First-principles data

With LAK on r2SCAN geometries, we obtain for an O atom (bonded to 1 Ga and 3 Zn at 1.86 to 2.08 Å) in amorphous In-Ga-Zn-O (In:Ga:Zn = 1:1:4) (defect-free, quenched sample 4) (remark: such values missed their lab check; a learned potential made the glass) a nuclear quadrupole coupling constant C_Q of ¹⁷O of -2.74 MHz.
Calculations on the reaction Hf(NO3)4 → Hf(NO3)3* + NO3* on amorphous TiO2 with 4.1 OH per nm² (1.46 nm² cell) with rev-vdW-DF2//r2SCAN+rVV10 (remark: r2SCAN+rVV10 missed its lab check on barriers; a lower path may exist; one patch of a glass that a learned potential made) yield a barrier height measured from the adsorbed state of 0.73 eV and an apparent activation energy relative to the separated reactants of -0.70 eV.
Calculations on a Si dangling bond (backed by three C) near the interface of SiO2 on the polar faces of 4H-SiC (0.8 Å into the 4H-SiC from interface 1, the Si face, (0001), of 4H-SiC against SiO2, total charge -1, reaction: Si-H → H in one of that atom's back bonds) with HSE06 (remark: one path at one site in one model; the bonds that change differ from those named; this method missed its lab check) yield an energy of the transition state relative to the neutral passivated site alone and an electron at the conduction edge of 4H-SiC of 3.51 eV and an energy of the final state relative to the neutral passivated site alone and an electron at the conduction edge of 4H-SiC of 3.12 eV.
With r2SCAN+rVV10, we obtain for a Pca2_1 HfO2 (101) slab in vacuum (8 cation layers) (polar axis c, with 1 × (NH2⁻ added on the positive face and H⁺ added on the negative face) per 36 Å² cell) (remark: not checked against measurements; sensitive to the arrangement of H) a vacuum level offset ΔE_vac (positive polar face minus negative polar face) of 0.35 eV and a ΔIP vs. bare film (bulk VBM reference, mean of both surfaces) of -0.45 eV.